Lu$_2$Fe$_3$Si$_4$ (space group Cmcm, orthorhombic)
functional: r2SCAN
formation energy: -0.55 eV per atom

Cs$_2$NiO$_3$ (space group Cmcm, orthorhombic)
functional: r2SCAN
formation energy: -1.21 eV per atom

copper(III) fluoride (space group R$\bar{3}$c, rhombohedral)
functional: r2SCAN+U+rVV10
formation energy: -1.58 eV per atom

RbNaZn$_2$Se$_3$ (space group P2$_1$2$_1$2$_1$, orthorhombic), spin polarization neglected
functional: r2SCAN
formation energy: -1.05 eV per atom